Simulation summary

According to r2SCAN+rVV10, SnN2H6F4 (P21/c) has an energy above the ground-state hull of 0.0 meV/atom, a cohesive energy of 3.76 eV/atom, a D_calc of 3.24 g/cm^3 and a ΔE_f with SOC of -1.406 eV/atom.